Simulation summary

DFT-HSE06 run on NaLiCa4Sb2O2 [Pmm2] finished: valence band complexity factor Nv*K* from HSE06 = 4.6, smallest eigenvalue of the HSE06 hole effective mass tensor = 0.12 m0, smallest HSE06 direct gap between the top two valence bands near the band edge = 0.47 eV, assured hole Fermi surface complexity factor (HSE06) = 4.6, assured hole density-of-states effective mass (HSE06) = 0.80 m0, n-type Fermi surface complexity factor Nv*K* from HSE06 = 2.1